DFT results

Compound	Space group	experimental value	Theory	Bulk elastic modulus [GPa]
B2 MgPd	-	-	PBE	95
Sc$_2$YLuO$_6$	No. 6	-	MACE-MPA-0 (machine-learned potential)	147
Se	Pmma	Se (hexagonal, P3121): bulk modulus = 9.1 GPa (298 K)	PBE	36
aluminum antimonide (AlSb)	No. 216	bulk modulus = 58.2 GPa (zincblende)	CHGNet 0.3.0+D3(BJ) (machine-learned potential)	54